Calculated properties

We ran r2SCAN on tetragonal intermetallic ScZr6In [P4/mmm, #123] and found that its K_0 is 90 GPa.
We ran r2SCAN on tetragonal intermetallic Nb3WMo4 [P4/mmm, #123] and found that its unscreened plasma energy of the conduction electrons is 7.89 eV, its position of the lowest plasmon resonance is 11.02 eV, its quasi-static Q_LSPR (−ε_1/ε_2) at 633 nm is 0.15, its solar-weighted absorptance of an optically thick sample is 33 %, its visible light transmission (VLT) through a 10 nm film is 19 % and its hyperbolic spectral bandwidth Δ(ħω) is 0.00 eV.
We ran r2SCAN+U on monoclinic Cr2PaNpO8 (chromium protactinium neptunium oxide) [C2, #5] and found that its magnetisation μ_0M is 0.66 T.
When triclinic HO5PTe [P-1, #2] is calculated with r2SCAN, the occupation n_1s per H atom is 0.3, the centre of gravity of the occupied H 1s states with respect to the top of the valence band is -7.68 eV, the occupation n_3p per P atom is 1.0, the centre of gravity of the occupied P 3p states with respect to the top of the valence band is -6.60 eV, the occupation n_5s per Te atom is 1.8 and the centre of gravity of the occupied Te 5s states with respect to the top of the valence band is -9.58 eV.
We ran r2SCAN on monoclinic intermetallic Sc5Ni2Ga5 [C2/m, #12] and found that its reflectance (λ = 450 nm) is 51 %, its reflectance (λ = 550 nm) is 52 %, its reflectance (λ = 633 nm) is 50 % and its reflectance (λ = 650 nm) is 50 %.
We ran r2SCAN on monoclinic La4Ag2N (lanthanum silver nitride) [C2/m, #12] and found that its theoretical energy gap is 0.00 eV.
When monoclinic Ba6S2Se3Te [C2/m, #12] is calculated with r2SCAN + spin-orbit coupling, the spin-orbit-induced spin splitting in the valence band is 0.00 meV, the linear spin-splitting coefficient for holes is 0.00 eV Å, the conduction-band spin splitting is 0.00 meV and the spin-splitting coefficient α_CB is 0.00 eV Å.
When cubic GaAlGe (gallium aluminum germanide) [F-43m, #216] is calculated with r2SCAN, the ε_2 at 0.5 eV excluding the intraband (Drude) term is 704, the ε_2 at 0.75 eV excluding the intraband (Drude) term is 168, the ε_2 at 1 eV excluding the intraband (Drude) term is 61, the ε_2 at 1.25 eV excluding the intraband (Drude) term is 35, the ε_2 at 1.5 eV excluding the intraband (Drude) term is 29 and the ε_2 at 2 eV excluding the intraband (Drude) term is 17.
We ran HSE06 on Ca2ZrSi4O12 [P21/m] and found that its theoretical smallest valence-to-conduction band separation at the same k-point is 6.95 eV and its theoretical energy gap including spin-orbit interaction is 6.73 eV.
When monoclinic As2Ba2O8Pd [C2/m, #12] is calculated with r2SCAN, the magnitude of the As quadrupole coupling constant is 40.3 MHz and the highest nuclear quadrupole resonance frequency of arsenic is 22.7 MHz.
When FeCo6Ni5 [Immm] is calculated with r2SCAN, the occupation n_3d per Fe atom is 6.7, the occupied Fe 3d band center relative to the Fermi level is -3.20 eV, the occupation n_3d per Co atom is 7.7, the occupied Co 3d band center relative to the Fermi level is -2.96 eV, the occupation n_3d per Ni atom is 8.8 and the occupied Ni 3d band center relative to the Fermi level is -2.42 eV.
When orthorhombic intermetallic MgIrSn2 [Cmcm, #63] is calculated with r2SCAN, the C11 is 151 GPa, the C12 is 76.1 GPa, the C13 is 83.5 GPa, the C22 is 182 GPa, the C23 is 67.8 GPa and the C33 is 181 GPa.
When rhombohedral CoIrTe6 (cobalt iridium telluride) [R-3, #148] is calculated with r2SCAN, the DOS(E_F) (with SOC) is 0.34 per eV per atom.
We ran r2SCAN on tetragonal Cu2FeS4Si [I-42m, #121] and found that its mean Fe spin magnetic moment including the spin polarization it induces is 4 Bohr magnetons.
When Na4Pa3NpN8 [R-3m] is calculated with r2SCAN shifted to the HSE06 gap, the static index of refraction (electronic only) is 2.43, the ion-clamped dielectric constant is 5.92, the refractive index at a wavelength of 589 nm is 2.58, the birefringence in the long-wavelength limit is 0.467, the Δn(589 nm) is 0.533 and the direct-transition absorption onset at α = 1 × 10⁴ cm⁻¹ is 2.39 eV.
We ran r2SCAN+rVV10 on monoclinic C13H14ClN [P2_1, #4] and found that its average Bader charge of C is -0.01 e, its average Bader charge of H is 0.15 e, its average Bader charge of N is -1.16 e and its average Bader charge of Cl is -0.76 e.
When tetragonal ordered Sn0.75Ge0.25Te [P4/mmm, #123] is calculated with r2SCAN+rVV10, the ε_2 at 0.5 eV excluding the intraband (Drude) term is 21, the ε_2 at 0.75 eV excluding the intraband (Drude) term is 41, the ε_2 at 1 eV excluding the intraband (Drude) term is 60, the ε_2 at 1.25 eV excluding the intraband (Drude) term is 70, the ε_2 at 1.5 eV excluding the intraband (Drude) term is 86 and the ε_2 at 2 eV excluding the intraband (Drude) term is 40.
When NpTiI6 [P-31m] is calculated with r2SCAN+U+rVV10 shifted to the HSE06 gap, the static index of refraction (electronic only) is 2.18, the ion-clamped dielectric constant is 4.76, the refractive index at a wavelength of 589 nm is 2.46, the birefringence in the long-wavelength limit is 0.195, the Δn(589 nm) is 0.583 and the direct-transition absorption onset at α = 1 × 10⁴ cm⁻¹ is 2.22 eV.
When Cu3SbS2 [C2/m] is calculated with r2SCAN, the DOS(E_F) (with SOC) is 0.51 per eV per atom.
When cubic Ni2Sc2O7 (nickel scandium oxide) [Fd-3m, #227] is calculated with GW (G0W0@r2SCAN), the quasiparticle renormalization factor Z at the VBM is 0.68 and the spectral weight of the quasiparticle peak at the CBM is 0.68.
When cubic intermetallic Ba12Ag6Al [Im-3, #204] is calculated with r2SCAN, the occupation n_5p per Ba atom is 6.0, the occupied Ba 5p band center relative to the Fermi level is -14.50 eV, the occupation n_4d per Ag atom is 9.9, the occupied Ag 4d band center relative to the Fermi level is -5.00 eV, the occupation n_3p per Al atom is 3.6 and the occupied Al 3p band center relative to the Fermi level is -0.54 eV.
We ran r2SCAN on triclinic Li5Rh3O8 (lithium rhodium oxide) [P-1, #2] and found that its magnetic moment per atom is 0.12 Bohr magnetons per atom.
We ran r2SCAN+rVV10 on Ba2GeBi5 [I4mm] and found that its hyperbolic spectral bandwidth Δ(ħω) is 0.00 eV and its mean imaginary dielectric constant ε₂ due to interband transitions at wavelengths of 800 to 2500 nm is 32.
We ran r2SCAN+U+rVV10 shifted to the HSE06 gap on TiH2Cl3 [P63/mmc] and found that its n_⊥c (λ = 589 nm) is 1.80 and its refractive index n_c at 589 nm is 2.02.